IrPtSi2 [P21/m, No. 11], neutral vacancy on the Pt sublattice (V_Pt), 32-atom host supercell, chemical potentials taken from the elemental phases by PET-OMAD-S (machine-learned potential) → E_form 2.50 eV
ordered CsI0.75Br0.25 [Im-3m, No. 229], neutral I-on-Br antisite (I_Br), 32-atom host supercell, chemical potentials taken from the elemental phases by GGA-PBE → E_form 0.34 eV